Simulation summary

At the M06-SX level, a strontium-on-sodium substitution (Sr<sub>Na</sub>) in NaLi<sub>2</sub>CrO<sub>4</sub> (space group I-42m, no. 121) (1 in 4) (remark: doubtful) shows a calculated maximum bandgap in the neighbourhood of the Fermi energy of 1.109 eV.

At the OFR2 level, S substituting for O (site 1 of 4) in Sc2PbZrO6 (space group Pmn21) (1 in 24) shows a calculated maximum bandgap in the neighbourhood of the Fermi energy of 2.751 eV and a calculated E<sub>gap</sub> (HOMO-LUMO) of 2.751 eV.

At the HISS level, an arsenic-on-sulfur substitution (As<sub>S</sub>) in RbKS (space group Pnma, no. 62) (1 in 8) shows a calculated maximum bandgap in the neighbourhood of the Fermi energy of 1.515 eV, a calculated E<sub>gap</sub> (HOMO-LUMO) of 1.515 eV, a total spin moment per cell of 1 μB and a largest on-site spin moment of 0.672 μB.

According to r2SCAN+D4, a magnesium-on-silver substitution (Mg<sub>Ag</sub>) in AgInP<sub>2</sub>Se<sub>6</sub> (space group P-31c, no. 163) (1 in 4) (remark: doubtful) has a calculated maximum bandgap in the neighbourhood of the Fermi energy of 0.678 eV.

According to PBEsol+U, a phosphorus-on-oxygen substitution (P<sub>O</sub>) in H<sub>2</sub>MnOCl<sub>2</sub> (space group Pnma, no. 62) (25% P) (remark: doubtful: the moment doesn't fit the electron count, so bands are partly filled on this k-mesh) has a calculated maximum bandgap in the neighbourhood of the Fermi energy of 1.515 eV and a calculated E<sub>gap</sub> (HOMO-LUMO) of 0.000 eV.

According to HSE06, a neutral mercury antisite on the rubidium site (Hg<sub>Rb</sub>) in Rb<sub>2</sub>PdHg<sub>2</sub>Cl<sub>8</sub> (space group C2/m, no. 12) (26-atom cell) has a calculated maximum bandgap in the neighbourhood of the Fermi energy of 1.067 eV, a calculated E<sub>gap</sub> (HOMO-LUMO) of 1.067 eV, a total spin moment per cell of 1 μB and a largest on-site spin moment of 0.477 μB.

At the r2SCAN level, a silver-on-cadmium substitution (Ag<sub>Cd</sub>) in a sheet of CdI<sub>2</sub> (1 in 12) shows a calculated maximum bandgap in the neighbourhood of the Fermi energy of 2.536 eV and a calculated E<sub>gap</sub> (HOMO-LUMO) of 0.000 eV.

At the HSE06+D3(BJ) level, a selenium-on-silicon substitution (Se<sub>Si</sub>) in orthorhombic SiS<sub>2</sub> (space group Ibam, no. 72) (1 in 12) shows a calculated maximum bandgap in the neighbourhood of the Fermi energy of 2.942 eV and a calculated E<sub>gap</sub> (HOMO-LUMO) of 2.942 eV.